First-principles data

| crystal | space group | system | theory | result |
|---|---|---|---|---|
| PdCeAs₂ | P4/nmm | - | DFT (PBEsol) | mean atomic volume 19.3 Å3/atom |
| HgNi₂Co | P4/mmm | - | PET-OMat-S (machine-learned potential) | mean atomic volume 13.3 Å3/atom |
| HfAl₂PbO₆ | Amm2 | - | HSE06 hybrid DFT | theoretical minimum vertical band gap 4.796 eV; optical transition energy (median) 9.979 eV |
| AlHg₂CuSe₄ | Cm | -1% uniaxial strain along [001] | r2SCAN meta-GGA | maximum distance from Cu to its first-shell neighbors 2.570 Å; mean lateral strain ε_lat 0.296 % |